Simulation summary

LDA predicts that cubic Nb<sub>3</sub>Sn (+2% [111] uniaxial strain) has a density of electronic states g(E) within roughly 0.2 eV on either side of the Fermi level of 1.360 states/eV per atom, an E<sub>strained</sub> − E<sub>unstrained</sub> of 1.188 meV per atom and a longitudinal stress in uniaxial tension (+) or compression (−) of 1.121 GPa.
PBEsol predicts that Ru2O3 [C2/c] has a density of electronic states g(E) within roughly 0.2 eV on either side of the Fermi level of 0.686 states/eV per atom.
r²SCAN gives WTlOBr<sub>4</sub> [C2/m] (biaxially strained by +1.6% in the (100) plane) a density of electronic states g(E) within roughly 0.2 eV on either side of the Fermi level of 0.871 states/eV per atom.
OFR2 predicts that YTe [P4/nmm] (with the lattice vectors of ScTe) has a density of electronic states g(E) within roughly 0.2 eV on either side of the Fermi level of 0.460 states/eV per atom and an avg. Fermi velocity v<sub>F</sub> of 5.591 10⁵ m/s.
OFR2 predicts that Hf<sub>5</sub>Zn [P-62m] has a density of electronic states g(E) within roughly 0.2 eV on either side of the Fermi level of 0.740 states/eV per atom.
r²SCAN predicts that HfCu<sub>3</sub>S<sub>4</sub> [I-42m] (with the lattice vectors of TiCu<sub>3</sub>S<sub>4</sub>) has a density of electronic states g(E) within roughly 0.2 eV on either side of the Fermi level of 1.045 states/eV per atom.
rVV10 predicts that HfV<sub>2</sub>SSe<sub>5</sub> [P3m1] has a density of electronic states g(E) within roughly 0.2 eV on either side of the Fermi level of 0.446 states/eV per atom, a spin polarization near the Fermi level of 75.30 % and a maximum local spin moment of 1.205 Bohr magnetons.
rSCAN gives MgZrRuRh [F-43m] a density of electronic states g(E) within roughly 0.2 eV on either side of the Fermi level of 0.570 states/eV per atom and an avg. Fermi velocity v<sub>F</sub> of 5.431 10⁵ m/s.
OFR2 predicts that LuB<sub>2</sub>C<sub>2</sub> [I4/mcm] has a density of electronic states g(E) within roughly 0.2 eV on either side of the Fermi level of 0.163 states/eV per atom.
HSE06 predicts that CuAl<sub>7</sub> [P4/mmm] (with the lattice vectors of AgAl<sub>7</sub>) (remark: doubtful) has a density of electronic states g(E) within roughly 0.2 eV on either side of the Fermi level of 0.329 states/eV per atom.
N12-SX gives LaCoAl<sub>5</sub> [P4/mmm] (at 3 GPa) a density of electronic states g(E) within roughly 0.2 eV on either side of the Fermi level of 0.207 states/eV per atom.
rVV10 predicts that ScAlSn [I4/mmm] has a density of electronic states g(E) within roughly 0.2 eV on either side of the Fermi level of 0.486 states/eV per atom.
r²SCAN predicts that SrAuCuSi<sub>2</sub> [I-4m2] (-1.6% [001] uniaxial strain) has a density of electronic states g(E) within roughly 0.2 eV on either side of the Fermi level of 0.301 states/eV per atom, an E<sub>strained</sub> − E<sub>unstrained</sub> of 1.908 meV per atom and a longitudinal stress in uniaxial tension (+) or compression (−) of -2.096 GPa.
r2SCAN+D3(BJ) predicts that La2PSe [P4/mmm] has a density of electronic states g(E) within roughly 0.2 eV on either side of the Fermi level of 0.367 states/eV per atom and an avg. Fermi velocity v<sub>F</sub> of 7.000 10⁵ m/s.
HSE06 predicts that Y<sub>4</sub>BiP<sub>2</sub>Se [P2/m] has a density of electronic states g(E) within roughly 0.2 eV on either side of the Fermi level of 0.233 states/eV per atom.
rMS-RPBEl predicts that PtNiSi<sub>2</sub> [P4mm] has a density of electronic states g(E) within roughly 0.2 eV on either side of the Fermi level of 0.260 states/eV per atom and an avg. Fermi velocity v<sub>F</sub> of 5.632 10⁵ m/s.